Computed values

crystal, space group, case, observed, functional, remark, result
Hg3PO4I, P2_13, -, -, DFT (LDA), doubtful: it includes the strain energy of another functional's geometry, ΔEf -1.30 eV/atom
CsTlCl3, Fm-3m, -1% uniaxial strain along [110], -, DFT (LDA), doubtful, me* 0.28 m0
MoHfP2, P-3m1, +1.2% uniaxial strain along [11-20], -, optB88-vdW, -, N(E) within ~0.2 eV of EF 0.455 states/eV per atom; total energy per atom referenced to zero strain 1.363 meV/atom; uniaxial stress σ (positive in tension) 2.040 GPa
trigonal Li2ZrF6, -, -, -, HSE06@PBE, -, calculated bandgap 9.52 eV
PbFe2ZrO6, R3, -, -, DFT-PBE, doubtful, hole eff. mass (directional harmonic avg.) 1.818 m0
In2AsSb, P-4m2, -, -, DFT-PBEsol, -, elastic constant C44 29.47 GPa; Poisson's ratio νH in the Hill approximation 0.303; Vickers hardness predicted by an empirical model 3.384 GPa; longitudinal acoustic velocity (polycrystalline average) 3.736 km/s; polycrystalline shear wave velocity 1.984 km/s; elastic Debye temperature θD 209.9 K
Pt2HgV2O8, Fddd, -, -, DFT-r2SCAN, -, total magnetic moment per atom 0.00 μ_B/atom
ordered CdS0.5Se0.5, -, ultrathin sheet, -, DFT-PBEsol, doubtful, ionization energy 4.91 eV
AlPO4, I-4, -, "AlPO4 (berlinite, P3121): shear modulus 33 GPa (298 K, isotropic average, constant electric field)", DFT-PBEsol, -, GH 21.22 GPa; polycrystalline Young's modulus (Hill) 46.20 GPa; elastic constant C11 64.34 GPa; elastic constant C12 -28.44 GPa; elastic constant C13 12.25 GPa
ordered Cs0.5Na0.5O4I, R-3m, -, -, PBE0@PBE, -, calculated lowest direct band-gap energy E_dir 5.248 eV
Nb2VN3, Immm, at 3 GPa, -, BLYP, doubtful, average volume per atom 10.6 Å³ per atom
cubic HfO2, -, -, "HfO2 (phase not stated): band gap 5.6 eV (approximate, gate dielectric)", PBE0@PBE, -, calculated bandgap 6.32 eV
Cs3TiF7, P4/mbm, -2.4% biaxial strain in the (001) plane, -, PET-MAD-S 1.6 (machine-learned potential), -, total energy per atom referenced to zero strain 2.869 meV/atom; average in-plane stress (tensile positive) -1.015 GPa
ordered PdGe0.5Si0.5, P2_1/m, -1.2% biaxial strain in the (001) plane, -, DFT-PBEsol, -, average volume per atom 15.0 Å³ per atom
SrZrFe4, F-43m, at 8 GPa, -, DFT-r2SCAN, -, total magnetic moment per atom 1.25 μ_B/atom
Li2SnN2, P-3m1, +3.38% shear strain between [0001] and [1-100], -, GW (G0W0@PBEsol), -, calculated bandgap 2.95 eV